Simulation summary

DD-PBE0 on HSE06 geometries run on 4H-silicon carbide, (V_Si + C_Si) complex, 4H polytype, charge -3, spin 1/2, on the hexagonal site of Si and the quasi-cubic site of Si, about Cs symmetry, nucleus: C with 1 C at 1.57 Å and 2 Si at 1.88 Å, with the most spin finished: isotropic ¹³C hyperfine coupling a = 112 MHz, axial ¹³C hyperfine coupling b (A∥ = a + 2b) = 64.9 MHz, net spin on the atom (in its Voronoi cell) = 0.713 electrons